Compound & Space group & Theory & Bulk modulus B_0 [GPa] \\
\hline
Li6PbO5 & I4mm & MACE-MPA-0 (machine-learned potential) & 84 \\